Simulation summary

According to r²SCAN+D3(BJ), trigonal I6NaRb2Rh (P-3m1, #164) has a one-third of the trace of the high-frequency dielectric tensor of 3.973 and a direction-averaged n(0) of 1.993. At the DFT (PBEsol) level, orthorhombic InPO4 (indium phosphate) (Cmmm, #65) (remark: doubtful) shows a one-third of the trace of the high-frequency dielectric tensor of 4.391 and a direction-averaged n(0) of 2.096. As measured, InPO4 (orthorhombic, Cmcm) has a refractive index of 1.623 (greatest principal value). At the DFT (PBEsol) level, orthorhombic ordered Mg0.2Cd0.4Zn0.4Se (Imm2, #44) (remark: doubtful) shows a one-third of the trace of the high-frequency dielectric tensor of 6.976 and a direction-averaged n(0) of 2.641. According to r²SCAN+D3(BJ)-ATM, CdZn4S3Se2 (R3m) (on the lattice of MgZn4S3Se2) has a one-third of the trace of the high-frequency dielectric tensor of 5.813 and a direction-averaged n(0) of 2.411. At the DFT (PBEsol) level, orthorhombic AuCaCsTe2 (Cmme, #67) shows a one-third of the trace of the high-frequency dielectric tensor of 5.528 and a direction-averaged n(0) of 2.351. According to DFT (PBEsol), monoclinic ClS2TlZr (P2_1/m, #11) (remark: doubtful) has a one-third of the trace of the high-frequency dielectric tensor of 7.628 and a direction-averaged n(0) of 2.762. According to r²SCAN+D3(BJ), orthorhombic BeCdSSe (Pmn2_1, #31) has a one-third of the trace of the high-frequency dielectric tensor of 5.625 and a direction-averaged n(0) of 2.372. At the DFT (PBEsol) level, monoclinic ordered Mg0.75Hg0.25S0.5Se0.25Te0.25 (Cm, #8) (remark: doubtful) shows a one-third of the trace of the high-frequency dielectric tensor of 6.015 and a direction-averaged n(0) of 2.453. According to DFT (PBEsol), LiYPdSi (F-43m) (remark: doubtful) has a one-third of the trace of the high-frequency dielectric tensor of 19.93 and a direction-averaged n(0) of 4.464. According to HLE16, In2Ga2SeS3 (Pm) (remark: doubtful) has a one-third of the trace of the high-frequency dielectric tensor of 5.553 and a direction-averaged n(0) of 2.357. According to DFT (PBEsol), Zn4Al3GaP4O4 (P1) (remark: doubtful) has a one-third of the trace of the high-frequency dielectric tensor of 7.769 and a direction-averaged n(0) of 2.787. At the DFT (PBEsol) level, tetragonal Cu4Te4Ti (I-42m, #121) (at 8 GPa) (remark: doubtful) shows a one-third of the trace of the high-frequency dielectric tensor of 14.96 and a direction-averaged n(0) of 3.868. At the DFT (r2SCAN) level, cubic Br6Cs2Po (Fm-3m, #225) shows a one-third of the trace of the high-frequency dielectric tensor of 3.555, a direction-averaged n(0) of 1.886 and a linear birefringence (e-ray index minus o-ray index) of 0.000. At the r²SCAN+D3(BJ)-ATM level, tetragonal ordered Hf0.5Ti0.5GeO4 (I-4, #82) (at 2 GPa) shows a one-third of the trace of the high-frequency dielectric tensor of 5.152, a direction-averaged n(0) of 2.270 and a linear birefringence (e-ray index minus o-ray index) of -0.088. At the r²SCAN+D3(BJ)-ATM level, triclinic Br2Cl4InLiNa2 (P1, #1) shows a one-third of the trace of the high-frequency dielectric tensor of 2.728 and a direction-averaged n(0) of 1.651. At the DFT (r2SCAN) level, tetragonal ordered Ga0.2Al0.8As0.8Sb0.2 (I-4m2, #119) (remark: doubtful) shows a one-third of the trace of the high-frequency dielectric tensor of 9.338 and a direction-averaged n(0) of 3.056.